Calculations on the antimony–vacancy pair (E center) (Sb_Ge–V_Ge) in diamond-cubic germanium (No. 227) (total spin moment of 1 μB in the 0 charge state and 2 μB in the -1 charge state) with HISS (remark: the spin is unsure; such values missed their lab check) yield an emission FWHM at 0 K for electron capture in charge state 0 of 0.07 eV.
Calculations on Re on Zr's site in monoclinic ZrO2 (P21/c) (net spin 1 μB at charge +2 and 2 μB at charge +1) with r2SCAN meta-GGA (remark: such values missed their lab check) yield an emission FWHM at 0 K for electron capture in charge state +2 of 0.53 eV.
With DD-r²SCAN, we obtain for a ruthenium substitutional on gallium in wurtzite gallium(III) nitride (N↑ − N↓ equivalent to 3 μB at q = 0 and 4 μB at q = -1, higher-lying local minimum at q = 0) (remark: a lower electronic state was found; the spin is unsure; such values missed their lab check) an emission FWHM at 0 K for hole capture in charge state -1 of 0.34 eV.
With DD-r²SCAN, we obtain for a sulfur substitutional on oxygen in m-hafnium dioxide (O site type: 3 × Hf at mean 2.08 Å, spin polarization 1 μB at q = +3 and 0 μB at q = +2) (remark: it has rearranged away from the named sites; one charge is never the lowest (negative U); such values missed their lab check) an emission FWHM at 0 K for electron capture in charge state +3 of 0.44 eV.
With HISS, we obtain for a gallium substitutional on aluminum in alpha-aluminium oxide (No. 167) (total spin moment of 1 μB in the -1 charge state and 0 μB in the -2 charge state) (remark: one charge is never the lowest (negative U); such values missed their lab check) an emission FWHM at 0 K for hole capture in charge state -2 of 0.73 eV.
Calculations on a cobalt substitutional on aluminum in cubic aluminum arsenide (total spin moment of 2 μB in the 0 charge state and 3 μB in the -1 charge state) with DD-r²SCAN (remark: such values missed their lab check) yield an emission FWHM at 0 K for electron capture in charge state 0 of 0.15 eV.
Calculations on a palladium substitutional on silicon in alpha-quartz silicon dioxide (No. 154) (N↑ − N↓ equivalent to 1 μB at q = -1 and 0 μB at q = -2, higher-lying local minimum at q = -2) with DD-r²SCAN (remark: a lower electronic state was found; a lower state was found; such values missed their lab check) yield an emission FWHM at 0 K for electron capture in charge state -1 of 0.49 eV and an emission FWHM at 0 K for hole capture in charge state -2 of 0.55 eV.
With r2SCAN meta-GGA, we obtain for interstitial Y in diamond cubic Si (Fd-3m) (net spin 1 μB at charge +2 and 2 μB at charge +1) (remark: the spin is unsure; such values missed their lab check) an emission FWHM at 0 K for electron capture in charge state +2 of 0.08 eV and an emission FWHM at 0 K for hole capture in charge state +1 of 0.09 eV.